Simulation summary

## baddeleyite (zirconium oxide), F–Cl complex (Fᵢ–Cl_O), charge +1, spin 1/2, on the O site with 3 Zr at a mean 2.09 Å, about C1 symmetry, nucleus: Zr with 7 O at 2.04 to 2.36 Å and 1 Cl at 2.92 Å, 2.18 Å from the atom with the most spin
r²SCAN on HSE06 geometries results
remark: this charge is never the stable one; the isotropic part is numerically unsure by about 3 MHz; the isotropic part lacks core polarization; in a test radical the isotropic part was over 25% off the all-electron value
isotropic ⁹¹Zr HFCC: 6.33 MHz

## ordered Hf₀.₅Zr₀.₅O₂ (Pc), N–N complex (NO–NO), polar orthorhombic phase, Hf and Zr in alternate (001) planes, charge +1, spin 1/2, on the O site with 1 Hf and 2 Zr at a mean 2.11 Å and the O site with 1 Hf and 2 Zr at a mean 2.11 Å, about C1 symmetry, nucleus: Zr with 5 O at 2.05 to 2.22 Å and 2 N at 2.06 to 2.20 Å, 2.06 Å from the atom with the most spin
r²SCAN on HSE06 geometries results
remark: the isotropic part is numerically unsure by about 3 MHz; the isotropic part lacks core polarization; in a test radical the isotropic part was over 25% off the all-electron value
isotropic ⁹¹Zr HFCC: 8.65 MHz